Crystal & Space group & System & Theory & Mean separation of the defect's carbon atom from 3 neighbouring oxygen atoms [Å] \\
\hline
α-Al2O3 & R-3c & C_Al–Y_Al complex, charge +1, C1 symmetry & HSE06 at r2SCAN's lattice & 1.288 \\
alpha-quartz SiO2 & P3221 & As on Si's site next to C on Si's site, charge +1, C1 symmetry & PBEsol at r2SCAN's lattice & 1.290 \\